Computed values

formula  symmetry  theory  remark  result
Zr-Pt-Ga compound ZrPtGa  P63/mmc  BEEF-vdW  -  formation energy -0.88 eV atom⁻¹
Ta2WMoC4 (tantalum tungsten molybdenum carbide)  Amm2  optB88-vdW  -  volume 11.1 Å³ per atom
Co-Au-In compound CoAu2In2  P3m1  optPBE-vdW  -  volume 19.9 Å³ per atom
CsHgInBr6 (cesium mercury indium bromide)  P312  r2SCAN  doubtful  orientationally averaged effective hole mass (harmonic average) 3.665 m_e